r2SCAN predicts that an In atom (bonded to 6 O at 2.02 to 2.27 Å) in amorphous In-Ga oxide (In:Ga = 2:1) (defect-free, quenched sample 6) (remark: such values missed their lab check, which had only other elements; a learned potential made the glass) has a quadrupole coupling constant C_Q of ¹¹⁵In of -210 MHz and a quadrupolar asymmetry parameter ηQ of 0.76.
r2SCAN predicts that a Zn atom (bonded to 4 O; 2.47 Å from the defect) at interstitial H (charge +1; as a hydroxyl; nearest metals Zn at 2.4 Å, Zn at 2.4 Å, Zn at 2.5 Å, Zn at 2.5 Å and In at 3.0 Å) in amorphous In-Zn-O with In:Zn = 1:3 (remark: such values missed their lab check; a learned potential made the glass; includes a lasting rearrangement of the glass) has a zinc-67 quadrupolar coupling C_Q of 33.1 MHz and a quadrupolar asymmetry parameter ηQ of 0.65.
r2SCAN predicts that Co on Si's site in ZrSi2 (Cmcm) (the lowest of the inequivalent sites) has a Co Bader charge of -0.95 e, a magnetic moment on the Co atom of 1.11 Bohr magnetons, a relaxation volume of -0.1 Å3, a closest Co-Si contact of 2.22 Å and a closest Co-Zr contact of 2.76 Å.
HSE06 gives an Y–vacancy defect pair (Y_Al–Va_O) in corundum (aluminum oxide) (charge -1, spin 1/2, about C1 symmetry, nucleus: Al with 5 O at 1.82 to 2.05 Å, 2.7 Å from the atom with the most spin) (remark: the isotropic part lacks core polarization) an isotropic ²⁷Al HFCC of 467 MHz and a b(²⁷Al) = (A∥ − A_iso)/2 of 23.0 MHz.
HSE06 on r²SCAN geometries gives an H atom (neighbours Ga at 1.54 Å (which has 3 O); nearest O at 2.24 and 2.62 Å) at an O vacancy with one H 3.0 Å away (charge 0; as H on metal; the missing O was bonded to 2 Ga and 1 Zn; the metals nearest to the vacant site are Zn at 2.1 Å, In at 2.1 Å, In at 2.5 Å, Ga at 3.2 Å and Ga at 3.6 Å) in amorphous indium gallium zinc oxide with an atomic ratio of In:Ga:Zn = 2:3:1 (remark: not checked against measurements; a learned potential made the glass; this form is never the stable one in HSE06) a one-third of the trace of the ¹H hyperfine tensor of 5.1 MHz, a smallest-magnitude eigenvalue of the ¹H hyperfine matrix of 3.6 MHz, a principal value of A(¹H) with the second-largest magnitude of 3.9 MHz and a ¹H A-tensor principal value (largest by absolute value) of 7.9 MHz.
rev-vdW-DF2 gives the NiCl/NiSi(111) adsorption system (Ni/Si-terminated, 3.5 N(CH3)2/nm² preadsorbed) (in-plane cell area 1.16 nm²) (remark: this method missed its lab check on clean surfaces) a ΔEf (vs. Ni(s), HCl(g), H2(g)) of -1.52 eV and a ΔE_ads relative to the clean surface (positive = weaker adsorption) of 0.38 eV.
rev-vdW-DF2 predicts that AlH2Cl adsorbed on Al-terminated NiAl(100) (remark: this method missed its lab check) has an Ead (negative = bound) of -2.66 eV and a ΔEf (vs. Al(s), HCl(g), H2(g)) of -2.84 eV.
scalar-relativistic CCSD(T) gives a neutral Rh atom interacting with a neutral Xe atom in vacuum (lowest-energy electronic solution found, head-on encounter, energy as ECM) (remark: not checked against measurements) a minimum approach distance at an energy of 1 eV of 2.128 Å, a minimum approach distance at an energy of 3 eV of 1.982 Å, a minimum approach distance at an energy of 10 eV of 1.756 Å, a minimum approach distance at an energy of 30 eV of 1.509 Å, a minimum approach distance at an energy of 100 eV of 1.232 Å and a minimum approach distance at an energy of 300 eV of 0.983 Å.